Computed values

r²SCAN predicts that a neutral vacant oxygen site in MgInAlO4 (P4_122, No. 91) has a vacancy-induced Δμ_tot of 0.00 μ_B. r²SCAN predicts that a neutral vacant cadmium site in kotoite-type cadmium orthoborate has a vacancy-induced Δμ_tot of 1.83 μ_B. PBEsol gives a neutral N vacancy in LaMoN3 (R3c) a vacancy-induced Δμ_tot of 0.00 μ_B. r²SCAN predicts that a neutral vacant oxygen site in YIn2(BO3)3 (P-3c1, No. 165) has a vacancy-induced Δμ_tot of 0.00 μ_B. r²SCAN predicts that a neutral vacant nitrogen site in MgZrN2 (I4_1/amd, No. 141) has a vacancy-induced Δμ_tot of 0.00 μ_B. r²SCAN predicts that a neutral Cd vacancy in HgCd2BeO4 (Pmn21) has a vacancy-induced Δμ_tot of 0.00 μ_B. r²SCAN gives a neutral Sr vacancy in SrSnTe2 (Pmn21) a vacancy-induced Δμ_tot of 0.00 μ_B. r²SCAN predicts that a neutral vacant nitrogen site in MnTi2N3 (P-3m1, No. 164) has a vacancy-induced Δμ_tot of 0.37 μ_B. r2SCAN+rVV10 gives a neutral Ag vacancy in Cs12LiAg5BiTa5Te20Se4 (F222) a vacancy-induced Δμ_tot of 0.79 μ_B. r²SCAN predicts that a neutral vacant selenium site in PdThSe2 (P2_1/c, No. 14) has a vacancy-induced Δμ_tot of 0.00 μ_B. r²SCAN gives a neutral N vacancy in Li5Mo7N12 (Cmc21) a vacancy-induced Δμ_tot of 0.00 μ_B. r2SCAN+rVV10 gives a neutral S vacancy in Y4BiS2 (Cmcm) a vacancy-induced Δμ_tot of 0.00 μ_B. r²SCAN predicts that a neutral vacant iron site in Fe35Ga2Al7Si26 (R-3, No. 148) has a vacancy-induced Δμ_tot of 0.00 μ_B. r²SCAN predicts that a neutral vacant silver site in Li4Ag5CuCd4In8Ga2S24 (P-4, No. 81) has a vacancy-induced Δμ_tot of 0.00 μ_B. r2SCAN+rVV10 gives a neutral vacant molybdenum site in ordered ZnPdW1.5Mo0.5S8 (Cmm2, No. 35) a vacancy-induced Δμ_tot of 0.00 μ_B. r²SCAN gives a neutral vacant nickel site in Lu15Co16Ni17 (F-43m, No. 216) a vacancy-induced Δμ_tot of -0.41 μ_B.